First-principles data

ordered Ga<sub>0.75</sub>Al<sub>0.25</sub>P in P-43m, Sn at the P position (SnP), ordered phase of the alloy by DD-RSH-CAM (remark: this method missed its lab check) => highest stable charge 1 e, lowest stable charge -1 e
luzonite Ga3AlAs4 in P-43m, interstitial Cl, an ordered alloy by DD-RSH-CAM (remark: a lower state may be missing; this method missed its lab check) => highest stable charge 1 e, lowest stable charge -1 e
ordered Mg<sub>0.75</sub>Cd<sub>0.25</sub>Te in P-43m, interstitial B atom (B<sub>i</sub>), ordered phase of the alloy by DD-RSH-CAM (remark: a lower state may be missing; a further charge may be stable; this method missed its lab check) => highest stable charge 3 e
ordered Hf<sub>0.5</sub>Zr<sub>0.5</sub>O<sub>2</sub> in P-1, interstitial Pd atom (Pd<sub>i</sub>), ordered phase of the alloy by HSE06 (remark: a lower state may be missing; a charge may not be stable; this method missed its lab check) => highest stable charge 3 e
ordered Ga<sub>0.875</sub>Al<sub>0.125</sub>As in F-43m, interstitial Pt atom (Pt<sub>i</sub>), ordered phase of the alloy by HSE06 (remark: a lower state may be missing; a further charge may be stable; this method missed its lab check) => highest stable charge 1 e, lowest stable charge 0.00 e